First-principles data

pyrochlore La₂Hf₂O₇, oxygen vacancy (VO), Wyckoff position 48f (0.42, 0.12, 0.12) | DD-RSH-CAM | transition level above valence band (+2/+1) 4.55 eV | transition level below conduction band (+2/+1) 2.65 eV | transition level above valence band (+1/0) 5.29 eV | transition level below conduction band (+1/0) 1.92 eV
Ta3N5 [Cmcm], C on Ta's site, site 8f at 0 0.13 0.56 | HSE06 | transition level above valence band (+3/-1) 1.03 eV | transition level below conduction band (+3/-1) 1.21 eV
LuTaO₄ [I4₁/a, no. 88], chlorine substituting for oxygen (ClO) | HSE06 (remark: further charges may be stable) | transition level above valence band (+1/-1) 4.65 eV | transition level below conduction band (+1/-1) 1.36 eV
CaMg2As2 [P-3m1], Ca vacancy | r2SCAN with HSE06 band edges | transition level above valence band (0/-1) 0.03 eV | transition level below conduction band (0/-1) 1.88 eV | transition level above valence band (-1/-2) 0.11 eV | transition level below conduction band (-1/-2) 1.80 eV